Simulation summary

- substitutional Hf at the Ti site 5.1 Å below the Si/Ti-terminated TiSi(210) surface, axes b < c < a: BEEF-vdW on rescaled rev-vdW-DF2 geometries (remark: the same calculation in rev-vdW-DF2 missed its lab check on pure metals) substitutional formation energy E_form (Hf supplied by solid hafnium, Ti removed to solid titanium) 0.11 eV
- H substituting for one Ir atom at a depth of 3.5 Å in Si-terminated IrSi(011), b < a < c convention, H at the vacancy's side, vacancy formation taken into account: BEEF-vdW on rescaled rev-vdW-DF2 geometries (remark: the same calculation in rev-vdW-DF2 missed its lab check on pure metals) substitution energy of H for Ir, H from gaseous ½ H2, Ir returned to solid Ir 1.89 eV
- H in place of one Si atom 1.9 Å below the Co/Si-terminated CoSi2(110) surface: rev-vdW-DF2 (remark: this method missed its lab check on pure metals) substitution energy of H for Si, H from gaseous ½ H2, Si returned to solid Si 1.71 eV, energy of segregation from the corresponding site 3.8 Å deep to this site (negative if favorable) -0.32 eV
- Si-terminated ZrSi2(021) surface with one Si atom at 5.6 Å depth replaced by Ta, b > a > c, Ta off-site after relaxation: BEEF-vdW on rescaled rev-vdW-DF2 geometries (remark: the same calculation in rev-vdW-DF2 missed its lab check on pure metals) substitutional formation energy E_form (Ta supplied by solid tantalum, Si removed to solid silicon) 1.90 eV
- Al-terminated NiAl(100) surface with one Al atom at 2.9 Å depth replaced by Pt: RPBE on rescaled rev-vdW-DF2 geometries (remark: the same calculation in rev-vdW-DF2 missed its lab check on pure metals; the clean slab may be magnetic) substitutional formation energy E_form (Pt supplied by solid platinum, Al removed to solid aluminum) 0.03 eV
- single H_Si defect in the first atomic layer of Ni/Si-terminated NiSi(010), b < a < c convention, H at the vacancy's side, vacancy formation taken into account: rev-vdW-DF2 (remark: this method missed its lab check on pure metals) substitution energy of H for Si, H from gaseous ½ H2, Si returned to solid Si 0.59 eV, energy of segregation from the corresponding site 5.0 Å deep to this site (negative if favorable) -0.97 eV
- Si-terminated hexagonal MoSi2(10-11) with Hf in place of one Si atom 2.7 Å below the surface: RPBE on rescaled rev-vdW-DF2 geometries (remark: the same calculation in rev-vdW-DF2 missed its lab check on pure metals) substitutional formation energy E_form (Hf supplied by solid hafnium, Si removed to solid silicon) 1.03 eV, energy of segregation from the corresponding site 4.5 Å deep to this site (negative if favorable) -0.42 eV
- K atom occupying an Ta site in amorphous Cu50Ta50, unweighted average over sites: PBEsol on r²SCAN geometries (remark: not checked against measurements; a learned potential made the glass; only 2 sites gave a value) E_sub with μ_K and μ_Ta set to the bulk elements 4.76 eV
- substitutional Ge replacing one Si atom in the outermost plane of the Si-terminated C49-TiSi2(021) surface, a < c < b setting: RPBE on rescaled rev-vdW-DF2 geometries (remark: the same calculation in rev-vdW-DF2 missed its lab check on pure metals; the real surface would probably be partly covered by its own adatoms) substitutional formation energy E_form (Ge supplied by solid germanium, Si removed to solid silicon) -0.26 eV, energy of segregation from the corresponding site 5.4 Å deep to this site (negative if favorable) -0.60 eV
- Mg in place of one Ni atom 1.7 Å below the ferromagnetic Ni(100) surface: RPBE on rescaled rev-vdW-DF2 geometries (remark: the same calculation in rev-vdW-DF2 missed its lab check on pure metals) Mg_Ni defect formation energy (μ_Mg from solid Mg, μ_Ni from ferromagnetic bulk Ni) -0.10 eV, energy of segregation from the corresponding site 5.2 Å deep to this site (negative if favorable) 0.04 eV
- one Pd atom replacing an Si atom in the topmost plane of the CsCl-type RuSi(110) surface terminated by both Ru and Si: BEEF-vdW on rescaled rev-vdW-DF2 geometries (remark: the same calculation in rev-vdW-DF2 missed its lab check on pure metals) substitutional formation energy E_form (Pd supplied by solid palladium, Si removed to solid silicon) 1.23 eV, energy of segregation from the corresponding site 4.2 Å deep to this site (negative if favorable) -1.06 eV
- Ti atom occupying an Ni site in amorphous Ni50Ta50, unweighted average over sites: PBEsol on r²SCAN geometries (remark: not checked against measurements; a learned potential made the glass; only 2 sites gave a value) E_sub with μ_Ti and μ_Ni set to the bulk elements 0.54 eV
- Sc-terminated ScSi(010) surface with one Sc atom at 2.6 Å depth replaced by Mg, c < a < b setting: r²SCAN+rVV10 on rescaled rev-vdW-DF2 geometries (remark: the same calculation in rev-vdW-DF2 missed its lab check on pure metals; run without spin, though it may be magnetic) substitutional formation energy E_form (Mg supplied by solid magnesium, Sc removed to solid scandium) 1.84 eV
- Ir-doped Rh(110) (one substitutional dopant, site 5.2 Å below the surface): rev-vdW-DF2 (remark: this method missed its lab check on pure metals) substitutional formation energy E_form (Ir supplied by solid iridium, Rh removed to solid rhodium) -0.06 eV
- Ta atom occupying an Ti site in amorphous TiB2, unweighted average over sites: r2SCAN (remark: not checked against measurements; a learned potential made the glass) E_sub with μ_Ta and μ_Ti set to the bulk elements 0.60 eV
- substitutional Zn at the Si site 2.6 Å below the Si/Ti-terminated Ti5Si3(0001) surface: BEEF-vdW on rescaled rev-vdW-DF2 geometries (remark: the same calculation in rev-vdW-DF2 missed its lab check on pure metals) substitutional formation energy E_form (Zn supplied by solid zinc, Si removed to solid silicon) 1.76 eV, energy of segregation from the corresponding site 5.1 Å deep to this site (negative if favorable) -0.11 eV
- Si-terminated TaSi2(10-12) surface with one Si atom at 4.2 Å depth replaced by H, H sitting off-center within the vacancy, E_f of the vacancy included: rev-vdW-DF2 (remark: this method missed its lab check on pure metals) substitution energy of H for Si, H from gaseous ½ H2, Si returned to solid Si 2.37 eV
- Cu in place of one Ti atom 2.2 Å below the TiN(100) surface: rev-vdW-DF2 (remark: this method missed its lab check on pure metals) substitutional formation energy E_form (Cu supplied by solid copper, Ti removed to solid titanium) 4.41 eV, energy of segregation from the corresponding site 4.2 Å deep to this site (negative if favorable) -0.37 eV
- Rh-doped W(100) (one substitutional dopant, site 3.1 Å below the surface): rev-vdW-DF2 (remark: this method missed its lab check on pure metals) substitutional formation energy E_form (Rh supplied by solid rhodium, W removed to solid tungsten) 0.95 eV, energy of segregation from the corresponding site 4.6 Å deep to this site (negative if favorable) 0.27 eV
- Pd in place of one Al atom 2.1 Å below the Al/Co-terminated CoAl(110) surface: r²SCAN+rVV10 on rescaled rev-vdW-DF2 geometries (remark: the same calculation in rev-vdW-DF2 missed its lab check on pure metals; the slab may have a lower magnetic state; magnetic, but relaxed without spin) substitutional formation energy E_form (Pd supplied by solid palladium, Al removed to solid aluminum) 2.42 eV, energy of segregation from the corresponding site 4.1 Å deep to this site (negative if favorable) -0.11 eV
- Li atom occupying an Ni site in amorphous Ni55W45, unweighted average over sites: RPBE on r²SCAN geometries (remark: not checked against measurements; a learned potential made the glass) E_sub with μ_Li and μ_Ni set to the bulk elements 0.81 eV